Task: estimate the optPBE-vdW result for Fe6AlGe (P-6m2) (spins ferromagnetic).
Answer: heat of formation -0.12 eV/atom

Q: What does PBEsol give for Ti$_5$WRu$_4$ (P4/mmm)?
A: The heat of formation is -0.60 eV/atom.